DFT results

| crystal | system | functional | remark | result |
|---|---|---|---|---|
| the aqueous cleavage of the Si-N bond of Si(NHSiH3)F2-NHSiH3 (a cluster model of silicon nitride) by OH⁻ | 3 further explicit waters, etchant at 1 mol/L, an alternative to the lowest path found, associative path | r2SCAN-D4/SMD//B3LYP-D4 | this method missed its lab check; ωB97M-V's Si-N barriers are far below those from measured etch rates | largest free energy barrier at 25 °C measured from the reactants or any preceding minimum 43.4 kJ mol⁻¹ |
| Si(OH)<sub>3</sub>-OGe(OH)<sub>3</sub> + HF + H<sub>3</sub>O⁺ reaction (aqueous, Si-O cleavage, SiGe oxide cluster model) | microsolvated by 3 additional H2O, c(preassociated etchant) = 1 mol/L, associative path | PBE0-D3(BJ)/SMD//B3LYP-D4 | this method missed its lab check | largest free energy barrier at 25 °C measured from the reactants or any preceding minimum 55.7 kJ mol⁻¹; decadic logarithm of the Eyring–Polanyi rate per bond in s⁻¹ at 25 °C with the pre-formed etchant complex at 1 mol dm⁻³ 3.0 |
| breaking of the silicon-silicon bond in Si(OH)<sub>3</sub>-SiH<sub>2</sub>OH (a molecular model of silicon) by HF under aqueous conditions | 3 added explicit waters, c(etchant) = 1 mol/L, along the associative path | ωB97M-V/C-PCM//B3LYP-D4 | this method missed its lab check | largest free energy barrier at 25 °C measured from the reactants or any preceding minimum 84.9 kJ mol⁻¹; log10(k<sub>Eyring</sub>/s⁻¹) per bond at 25 °C with 1 mol/L etchant -2.1 |
| aqueous cleavage of the Si-O bond of Si(OH)2-O in the ring Si(OH)2O(SiH2O)4 (a cluster model of SiO2) by water | in pure water, 3 extra waters treated explicitly, associative pathway other than the most favorable one found | r2SCAN-D4/SMD//B3LYP-D4 | this method missed its lab check | largest free energy barrier at 25 °C measured from the reactants or any preceding minimum 69.3 kJ mol⁻¹ |
| water attack on cluster-modeled SiGe (Ge(SiH<sub>3</sub>)<sub>3</sub>-SiH<sub>3</sub>) with Ge-Si bond rupture in aqueous solution | neat H₂O, direct path not via an adduct, 3 added explicit H₂O | LC-ωPBE-D3(BJ)/SMD//B3LYP-D4 | this method missed its lab check; ωB97M-V's barriers for Ge and SiGe are far above those from measured etch rates | largest free energy barrier at 25 °C measured from the reactants or any preceding minimum 224.2 kJ mol⁻¹; log10(k<sub>Eyring</sub>/s⁻¹) per bond at 25 °C in pure water -26.5 |
| NH<sub>2</sub>O⁻-mediated Si–O bond scission in aqueous Si(CH<sub>3</sub>)<sub>3</sub>-OSi(OH)<sub>3</sub> (a molecular model of a silylated oxide or low-dielectric-constant film) | 3 added explicit waters, c(etchant) = 1 mol/L, along the associative path | ωB97M-V/SMD//B3LYP-D4 | this method missed its lab check | largest free energy barrier at 25 °C measured from the reactants or any preceding minimum 90.7 kJ mol⁻¹; log10(k<sub>Eyring</sub>/s⁻¹) per bond at 25 °C with 1 mol/L etchant -3.1; log10 of the dilute-limit bimolecular TST rate constant per bond in M⁻¹ s⁻¹ at 25 °C 1.3 |
| the aqueous cleavage of the Si-O bond of SiF3-OSi(OH)F2 (a cluster model of SiO2) by acid hydrolysis with H3O⁺ | 3 further explicit waters, etchant at 1 mol/L, a second alternative to the lowest path found, associative path | ωB97M-V/C-PCM//B3LYP-D4 | this method missed its lab check; probably too high, as the hydronium must stay beside the bond | largest free energy barrier at 25 °C measured from the reactants or any preceding minimum 95.5 kJ mol⁻¹ |
| wet-chemical step in which aqueous OH⁻ breaks the Si-F bond on post-halogen-etch silicon (modeled as the cluster Si(SiH<sub>3</sub>)<sub>3</sub>-F) | 2 added explicit waters, c(etchant) = 1 mol/L, along the associative path | ωB97M-V/C-PCM//B3LYP-D4 | this method missed its lab check; rough, as its top isn't a saddle | largest free energy barrier at 25 °C measured from the reactants or any preceding minimum 39.7 kJ mol⁻¹; log10(k<sub>Eyring</sub>/s⁻¹) per bond at 25 °C with 1 mol/L etchant 5.8 |
| aqueous-phase reaction of OH⁻/N(CH<sub>3</sub>)<sub>4</sub>⁺ with the low-k OSG model cluster Si(CH<sub>3</sub>)(OH)<sub>2</sub>–OSiH<sub>3</sub> that breaks the Si–O bond | microsolvated by 3 additional H2O, c(preassociated etchant) = 1 mol/L, associative path | ωB97M-V/SMD//B3LYP-D4 | this method missed its lab check | largest free energy barrier at 25 °C measured from the reactants or any preceding minimum 61.2 kJ mol⁻¹; decadic logarithm of the Eyring–Polanyi rate per bond in s⁻¹ at 25 °C with the pre-formed etchant complex at 1 mol dm⁻³ 2.1 |
| Ge(GeH<sub>3</sub>)<sub>2</sub>(SiH<sub>3</sub>)-H + H2O (aqueous Ge-H cleavage, SiGe cluster model) | neat H₂O, direct path not via an adduct, 3 added explicit H₂O | r2SCAN-D4/SMD//B3LYP-D4 | this method missed its lab check; ωB97M-V's barriers for Ge and SiGe are far above those from measured etch rates | largest free energy barrier at 25 °C measured from the reactants or any preceding minimum 176.1 kJ mol⁻¹; log10(k<sub>Eyring</sub>/s⁻¹) per bond at 25 °C in pure water -18.1 |
| silicon nitride wet-etch step in which water, aided by H<sub>3</sub>PO<sub>4</sub>, cleaves the Si-N bond of the model cluster Si(NH<sub>2</sub>)F<sub>2</sub>-NH<sub>2</sub> in aqueous solution | 3 added explicit waters, c(etchant) = 1 mol/L, along the associative path | ωB97M-V/C-PCM//B3LYP-D4 | this method missed its lab check; ωB97M-V's Si-N barriers are far below those from measured etch rates | largest free energy barrier at 25 °C measured from the reactants or any preceding minimum 65.7 kJ mol⁻¹; log10(k<sub>Eyring</sub>/s⁻¹) per bond at 25 °C with 1 mol/L etchant 1.3 |
| the aqueous cleavage of the Ga-P bond of Ga(OH)2(H2O)-PH2 (a cluster model of GaP) by acetic acid | 3 further explicit waters, etchant at 1 mol/L, an alternative to the lowest path found, a path on which the metal first binds the new group | LC-ωPBE-D3(BJ)/SMD//B3LYP-D4 | this method missed its lab check; the metal has fewer neighbors than in many solids, so may react far more easily than its film; the metal may hold too few waters; ωB97M-V's barriers on metals are below measured ones | largest free energy barrier at 25 °C measured from the reactants or any preceding minimum 65.0 kJ mol⁻¹ |
| the aqueous oxidation of the Si-Sn bond of SiH3-SnH3 (a cluster model of SiGeSn) by HO2⁻ | 3 further explicit waters, etchant at 1 mol/L, multistep oxidation | r2SCAN-D4/SMD//B3LYP-D4 | this method missed its lab check | largest free energy barrier at 25 °C measured from the reactants or any preceding minimum 30.7 kJ mol⁻¹; log10(k<sub>Eyring</sub>/s⁻¹) per bond at 25 °C with 1 mol/L etchant 7.4 |
| In-As bond oxidation in an aqueous medium with HO<sub>2</sub>⁻ as the oxidant (InAs represented by an In(OH)<sub>2</sub>(H<sub>2</sub>O)-AsH<sub>2</sub> cluster) | extra explicit H2O: 3, etchant: 1 mol/L, path: alternative to lowest found, mechanism: multistep oxidation | ωB97M-V/SMD//B3LYP-D4 | this method missed its lab check; probably too high, as this functional overestimates saddles with a long O-O bond; the metal has fewer neighbors than in many solids, so may react far more easily than its film; the metal may hold too few waters; ωB97M-V's barriers on metals are below measured ones | largest free energy barrier at 25 °C measured from the reactants or any preceding minimum 117.9 kJ mol⁻¹ |
| Al–O bond cleavage in the aluminum silicate cluster model [Al(OH)<sub>3</sub>–OSi(OH)<sub>3</sub>]⁻ by aqueous HCl | via initial addition of the incoming ligand to the metal, 1 M etchant as a preformed complex, 3 added explicit waters | LC-ωPBE-D3(BJ)/SMD//B3LYP-D4 | this method missed its lab check; the metal has fewer neighbors than in many solids, so may react far more easily than its film; the metal may hold too few waters; ωB97M-V's barriers on metals are below measured ones; forms with a further bridge, which can be much lower, were left out | largest free energy barrier at 25 °C measured from the reactants or any preceding minimum 50.4 kJ mol⁻¹; decadic logarithm of the Eyring–Polanyi rate per bond in s⁻¹ at 25 °C with the pre-formed etchant complex at 1 mol dm⁻³ 4.0 |
| neutral Si–N hydrolysis of Si(NH<sub>2</sub>)<sub>3</sub>-NH<sub>2</sub> (Si3N4 cluster model) in water | in pure water, 3 extra waters treated explicitly, associative pathway other than the most favorable one found | ωB97M-V/C-PCM//B3LYP-D4 | this method missed its lab check; ωB97M-V's Si-N barriers are far below those from measured etch rates | largest free energy barrier at 25 °C measured from the reactants or any preceding minimum 82.6 kJ mol⁻¹ |
| NH<sub>2</sub>OH-induced Si-O bond rupture in the Si(OH)<sub>3</sub>-OSiH<sub>3</sub> cluster model of SiO<sub>2</sub> in aqueous media with the reagent's O as the donor atom | 3 added explicit waters, c(etchant) = 1 mol/L, along the associative path | ωB97M-V/SMD//B3LYP-D4 | this method missed its lab check | largest free energy barrier at 25 °C measured from the reactants or any preceding minimum 86.7 kJ mol⁻¹; log10(k<sub>Eyring</sub>/s⁻¹) per bond at 25 °C with 1 mol/L etchant -2.4; log10 of the dilute-limit bimolecular TST rate constant per bond in M⁻¹ s⁻¹ at 25 °C -2.4 |
| the aqueous cleavage of the Si-N bond of Si(NHSiH3)2(NH2)-NH2 (a cluster model of silicon nitride) by OH⁻ | 3 further explicit waters, etchant at 1 mol/L, associative path | ωB97M-V/C-PCM//B3LYP-D4 | this method missed its lab check; ωB97M-V's Si-N barriers are far below those from measured etch rates | largest free energy barrier at 25 °C measured from the reactants or any preceding minimum 61.6 kJ mol⁻¹; log10(k<sub>Eyring</sub>/s⁻¹) per bond at 25 °C with 1 mol/L etchant 2.0 |
| the aqueous cleavage of the Ge-H bond of GeH(SiH3)2-H (a cluster model of SiGe) by F⁻ | 3 further explicit waters, etchant at 1 mol/L, an alternative to the lowest path found, direct path with no adduct | LC-ωPBE-D3(BJ)/SMD//B3LYP-D4 | this method missed its lab check; ωB97M-V's barriers for Ge and SiGe are far above those from measured etch rates | largest free energy barrier at 25 °C measured from the reactants or any preceding minimum 195.0 kJ mol⁻¹ |
| rupture of the Si–N linkage of Si(NHSiH<sub>3</sub>)<sub>2</sub>(NH<sub>2</sub>)–NHSiH<sub>3</sub> (a molecular model of silicon nitride) on reaction with the F⁻ ion in water | 3 added explicit waters, c(etchant) = 1 mol/L, along the associative path | ωB97M-V/SMD//B3LYP-D4 | this method missed its lab check; ωB97M-V's Si-N barriers are far below those from measured etch rates | largest free energy barrier at 25 °C measured from the reactants or any preceding minimum 77.3 kJ mol⁻¹; log10(k<sub>Eyring</sub>/s⁻¹) per bond at 25 °C with 1 mol/L etchant -0.7; log10 of the dilute-limit bimolecular TST rate constant per bond in M⁻¹ s⁻¹ at 25 °C -0.7 |
| the aqueous cleavage of the Si-O bond of Si(OH)-O at a corner of the cage Si4O6, whose other corners bear H (a cluster model of SiO2) by acid hydrolysis with H3O⁺ | 3 further explicit waters, etchant at 1 mol/L, associative path | r2SCAN-D4/SMD//B3LYP-D4 | this method missed its lab check; probably too high, as the hydronium must stay beside the bond | largest free energy barrier at 25 °C measured from the reactants or any preceding minimum 66.5 kJ mol⁻¹; log10(k<sub>Eyring</sub>/s⁻¹) per bond at 25 °C with 1 mol/L etchant 1.1 |
| Ge-Sn bond oxidation in an aqueous medium with HO<sub>2</sub>⁻ as the oxidant (GeSn represented by a GeH<sub>2</sub>(OH)-SnH<sub>3</sub> cluster) | oxidation in a single elementary step, 1 molar etchant, 3 more waters included explicitly | ωB97M-V/SMD//B3LYP-D4 | this method missed its lab check | largest free energy barrier at 25 °C measured from the reactants or any preceding minimum 68.2 kJ mol⁻¹; log10(k<sub>Eyring</sub>/s⁻¹) per bond at 25 °C with 1 mol/L etchant 0.8; log10 of the dilute-limit bimolecular TST rate constant per bond in M⁻¹ s⁻¹ at 25 °C 0.8 |
| the aqueous oxidation of the Ge-Ge bond of GeH2F-GeH3 (a cluster model of germanium) by H2O2 | 3 further explicit waters, etchant at 1 mol/L, multistep oxidation | LC-ωPBE-D3(BJ)/SMD//B3LYP-D4 | this method missed its lab check; ωB97M-V's barriers for Ge and SiGe are far above those from measured etch rates | largest free energy barrier at 25 °C measured from the reactants or any preceding minimum 152.5 kJ mol⁻¹; log10(k<sub>Eyring</sub>/s⁻¹) per bond at 25 °C with 1 mol/L etchant -13.9 |
| the aqueous cleavage of the Si-O bond of Si(OSiH3)2(SiH3)-OSiH3 (a cluster model of silicon's native oxide) by HF with H3O⁺ | 3 further explicit waters, etchant at 1 mol/L, its parts already together, associative path | LC-ωPBE-D3(BJ)/SMD//B3LYP-D4 | this method missed its lab check | largest free energy barrier at 25 °C measured from the reactants or any preceding minimum 64.9 kJ mol⁻¹; decadic logarithm of the Eyring–Polanyi rate per bond in s⁻¹ at 25 °C with the pre-formed etchant complex at 1 mol dm⁻³ 1.4 |